| Crystal | Symmetry | System | Theory | Remark | Formation energy ΔE_f with the Fermi level at the center of the bandgap [eV] |
|---|---|---|---|---|---|
| tetragonal barium zirconium sulfide (Ba2ZrS4) | I4/mmm, no. 139 | vacant S site, 4e position (0, 0, 0.16), grown under conditions most conducive to this defect | r²SCAN+rVV10 with HSE06 band edges | further charges may be stable; The perfect crystal gains by a distortion that a defect or a carrier set off in another calculation, so it is probably unstable at 0 K, and these numbers are for the undistorted form | -1.40 |
| monoclinic indium titanium oxide (In2Ti2O7) | C2/m, no. 12 | In-on-Ti antisite defect, at the chemical potential limit most favorable to the defect | r²SCAN with HSE06 band edges | - | 1.45 |
| MgCdTe2 | Pmc21 | Li on Mg's site, in the growth that favours it most | r²SCAN+rVV10 with HSE06 band edges | - | 0.18 |
| triclinic RbZn2HP2O8 | P-1, no. 2 | In on the Zn site, 2i site at (0.31, 0.39, 0.89), under the growth conditions most favorable for the defect | r²SCAN with HSE06 band edges | - | 1.14 |
| B4C | Cm | Si on C's site, site 2a at 0.2 0 0.99, in the growth that favours it most | r²SCAN with HSE06 band edges | - | 0.97 |
| 1T-SnSeS | - | Sb on the Sn site, at the chemical potential limit most favorable to the defect | r²SCAN+rVV10 with HSE06 band edges | - | 0.34 |
| tetragonal lead zirconium titanium oxide (Pb4ZrTi3O12) | I4mm, no. 107 | vacant Zr site, at the chemical potential limit most favorable to the defect | r²SCAN with HSE06 band edges | further charges may be stable | 0.01 |
| hexagonal Mo2Se3S | P-6m2, no. 187 | vacant Se site, Wyckoff position 2g (0, 0, 0.31), chemical potential limit giving the lowest defect formation energy | r²SCAN+rVV10 with HSE06 band edges | further charges may be stable | 1.77 |
| triclinic Hf2ON2 | P1, no. 1 | Tb on the Hf site, 1a (0.3, 0.04, 0.75), allowed μ_i giving the lowest defect ΔH_f | r²SCAN with HSE06 band edges | further charges may be stable | 1.36 |
| tetragonal SiS2 | I-42d, no. 122 | P on the Si site, at the chemical potential limit most favorable to the defect | r²SCAN with HSE06 band edges | - | 0.77 |
| monoclinic strontium phosphide (SrP3) | C2/m, no. 12 | C on the P site, 4i site at (0.33, 0, 0.34), under the growth conditions most favorable for the defect | r²SCAN with HSE06 band edges | further charges may be stable | 1.99 |
| tetragonal AlCu2BSe4 | I-4, no. 82 | vacant Cu site, 2c site (0, 0.5, 0.25), most favorable growth conditions for this defect | r²SCAN with HSE06 band edges | - | -0.70 |